Simulation summary

clean (110) surface of tungsten, surface W atom (bonded to 10 W, and to C of the adsorbate; level with the adsorbate-free surface's top heavy atom; one of 2 alike) beside reacted Mo(CO)6 (split into C5MoO5 (on W) and CO (on W)), areal coverage of 0.88 per square nanometer | r2SCAN+rVV10 (remark: other products may be lower) | shortest W–W bond length: 2.65 Å | W-W bond length (max): 3.19 Å | bond length between surface W and adsorbate C: 2.59 Å